Simulation summary

Sc<sub>4</sub>C<sub>2</sub>F<sub>3</sub>, carbon-site nitrogen in a sheet, 1 out of 8 | r2SCAN meta-GGA | density of states within about 0.4 eV of the Fermi level 0.292 states/eV per atom
WRhPt<sub>3</sub>Ni (#63) | PET-OMat-S (machine-learned potential) | shear modulus (Hill average) 80.76 GPa | Young's modulus (Hill average) 218.2 GPa | Poisson's ratio (Hill average) 0.351 | longitudinal speed of sound in a polycrystal 4.475 km/s | transverse speed of sound in a polycrystal 2.144 km/s | elastic Debye temperature 293.3 K
HfTa<sub>2</sub>MoC<sub>3</sub> (#160), (11-20) face, film 6.2 angstroms in thickness | r²SCAN+SOC | density of states within about 0.2 eV of the Fermi level 0.574 states/eV per atom
Sc<sub>3</sub>Ir<sub>2</sub>Co (#164), (10-10) face, film 3.9 angstroms in thickness | HISS (remark: doubtful) | work function 2.45 eV
CaPtPdAl<sub>2</sub> (#129), neutral platinum-on-aluminum antisite (4-fold site), vs. pure elements, 30 atoms/cell | PET-MAD-S 1.6 (machine-learned potential) | defect formation energy 0.86 eV
IrPtCo6Ni2 (Pm) | DFT (PBEsol) | volume 11.6 Å³/atom
ordered NbAs<sub>0.25</sub>P<sub>0.75</sub> (#6), arsenic-site selenium (site 2 of 2), 1 out of 4 | DFT (PBEsol) | substitution energy -0.31 eV
TiV<sub>3</sub>N (#123) | HISS (remark: doubtful: the cell and its end members may not have kept one structure) | energy of mixing from Ti4N and V4N in the Pm-3m structure -75.31 meV/atom
CaV<sub>2</sub>O<sub>5</sub> (#11) | MS-B86bl | largest spin moment on one atom 0.987 μB
Na<sub>2</sub>Li<sub>2</sub>NpO<sub>5</sub> (#8), (0 1 0) face, film 6.7 angstroms in thickness | r2SCAN meta-GGA | ionization energy 3.54 eV
MgCdSSe (Pm), As substituting for S (next to 3 Cd and 1 Mg), 1 in 8 | r²SCAN+D4 | theoretical widest gap near the Fermi level 1.906 eV | theoretical gap between filled and empty levels 0.000 eV
Cd<sub>4</sub>HgS<sub>4</sub>Se (#44), (1 0 0) face, film 8.3 angstroms in thickness | Stillinger-Weber (force field) | surface energy 0.83 J/m2